Computed values

Task: estimate the DFT-PBEsol result for the (11-20) hexagonal Cr2WMoN4 surface (No. 187) (slab thickness = 4.2 Å).
Answer: surface energy σ 2.76 J m⁻²

Q: What does DFT (r2SCAN) give for the (001) surface of Nb (Cccm) (7.2 Å film)?
A: The electron work function is 4.70 eV.
Experimentally, Nb (bcc, Im-3m) has a work function of 4.02 eV (single crystal, (001) face).

Task: estimate the hybrid DFT (HSE06) result for the (100) tetragonal RhPd2Cu5 surface (No. 139) (slab thickness = 5.7 Å) (remark: doubtful: it includes the strain energy of another functional's geometry).
Answer: surface energy σ 1.53 J m⁻²

Task: estimate the DFT (r2SCAN) result for the (010) monoclinic Ba4Ag2N surface (No. 11) (slab thickness = 7.7 Å).
Answer: mean nearest-neighbour (NN) spacing 2.580 Å and shortest interatomic distance 2.419 Å

Q: What does DFT-PBEsol give for KRhF6 (R-3)?
A: The atomic volume is 14.8 Å³ per atom.

Q: What does HISS give for monoclinic CaMnF5 (No. 15) (remark: not the ground state)?
A: The calculated ε(lowest unoccupied) − ε(highest occupied) is 4.381 eV and the maximum atom-resolved spin moment is 3.457 μB.

Task: estimate the DFT (r2SCAN) result for the (110) tetragonal Sc3CoZn2 surface (No. 123) (slab thickness = 9.0 Å).
Answer: density of states within about 0.2 eV of the Fermi energy 0.650 states/eV per atom, spin polarisation near the Fermi level -11.76 % and maximum atom-resolved spin moment 1.387 μB

Q: What does MACE-MPA-0 (machine-learned potential) give for orthorhombic Mg4La2NiAu (No. 38)?
A: The formation energy from the elements is -0.38 eV atom⁻¹.